First-principles data

K<sub>2</sub>NaZn<sub>4</sub>InF<sub>12</sub> (Imm2, orthorhombic) by r²SCAN+rVV10 → ΔE vs. competing phases 35 meV per atom
Li<sub>3</sub>CuGa<sub>4</sub>S<sub>8</sub> (P-4, tetragonal) by r²SCAN → volume per atom 19.5 A^3/atom
Fe<sub>4</sub>AlB<sub>6</sub> (Cmmm, orthorhombic) by r²SCAN → volume per atom 8.4 A^3/atom
TiVCN (P4/nmm) by r²SCAN (remark: the magnetic order is undecided) → magnetic moment 0.00 μB per atom
Tl2Sr11Zn23O36 (P1) by HSE → volume per atom 12.6 A^3/atom
Ba<sub>7</sub>LaMnNb<sub>15</sub>O<sub>48</sub> (P1, triclinic), neutral O monovacancy, at the O-rich extreme by r²SCAN → formation energy E<sub>f</sub> 2.73 eV
Mg4VO5 (R-3m) by r²SCAN → shear modulus of elasticity 130 GPa, E 310 GPa
Pt<sub>4</sub>Zn<sub>11</sub>Al (C2/m, monoclinic) by r²SCAN → bulk modulus B 152 GPa